Computed values

* orthorhombic BC₇Cs in Amm2, neutral vacant B site (Va_B), relative to the pure elements, supercell of 36 atoms: DFT-PBEsol (remark: doubtful) formation enthalpy 6.81 eV